K2NbSnO6 [Fm-3m, No. 225], neutral antisite Nb on the Sn sublattice, 40 atoms/cell | r2SCAN+rVV10 | density of states within about 0.4 eV of the Fermi energy 0.412 states/eV per atom
Al8Si [I4/mmm, No. 139] | r2SCAN+SOC | density of states within about 0.4 eV of the Fermi energy 0.381 states/eV per atom
SrMg6Ge2 [P4/mmm, No. 123], Si replacing Ge, 1 of 8 replaced | BEEF-vdW | density of states within about 0.4 eV of the Fermi energy 0.353 states/eV per atom
Ti2NbMo3 [C2, No. 5], Fe replacing Mo (next to 6 Mo, 4 Nb and 4 Ti), 1 of 12 replaced | r²SCAN | density of states within about 0.4 eV of the Fermi energy 0.875 states/eV per atom
Zr3Ta4C7 [Cm, No. 8], Hf replacing Zr (site 2 of 3), 1 of 9 replaced | r2SCAN+SOC | density of states within about 0.4 eV of the Fermi energy 0.258 states/eV per atom
Sc6As4TeS [C2/m] | LDA | density of states within about 0.4 eV of the Fermi energy 0.333 states/eV per atom | excess enthalpy over a mechanical mixture of Immm Sc3As2S and Immm Sc3As2Te 5.341 meV per atom
Al4Zr2C5 [R-3m] | revTPSS | density of states within about 0.4 eV of the Fermi energy 0.172 states/eV per atom
Zr4Pd3PtGe4 [Pm, No. 6] | optB88-vdW | density of states within about 0.4 eV of the Fermi energy 0.320 states/eV per atom
ScTiCu4GaAl [P4/mmm, No. 123], neutral antisite Ga on the Al sublattice, 32 atoms/cell | r²SCAN | density of states within about 0.4 eV of the Fermi energy 0.293 states/eV per atom
Cu2PdGeSe4 [I-42m, No. 121], Cl replacing Se, 1 of 16 replaced | LDA | density of states within about 0.4 eV of the Fermi energy 0.485 states/eV per atom
Ge2Si2C [Imm2, No. 44] | r2SCAN+SOC | density of states within about 0.4 eV of the Fermi energy 0.077 states/eV per atom
TaSn3S8 [P2/m, No. 10] | AM05 | density of states within about 0.4 eV of the Fermi energy 0.175 states/eV per atom
La2Ni3Ga2 [P21/m, No. 11] | MS-PBEl | density of states within about 0.4 eV of the Fermi energy 0.667 states/eV per atom
V3Mo2 [R-3m, No. 166], neutral vanadium vacancy (next to 7 Mo and 7 V), 35 atoms/cell | r2SCAN+SOC | density of states within about 0.4 eV of the Fermi energy 0.914 states/eV per atom
CuNiIrS4 [Imma, No. 74] | HSEsol | density of states within about 0.4 eV of the Fermi energy 0.227 states/eV per atom
Sb3Se4, neutral Sb vacancy (site 1 of 2) in a sheet, 28 atoms/cell | LDA | density of states within about 0.4 eV of the Fermi energy 0.179 states/eV per atom